Computed values

* Ti4CoNi3Si4 in Pm: DFT-PBEsol volume per atom 13 A^3/atom
* BaIrPb in P4/nmm, at 8 GPa: DFT (LDA) volume per atom 25 A^3/atom
* monoclinic HgPb3SSe3 in Cm, No. 8: MACE-MPA-0 (machine-learned potential) volume per atom 31 A^3/atom
* tetragonal PbAg8 in I4/mmm, No. 139: DFT-r2SCAN volume per atom 18 A^3/atom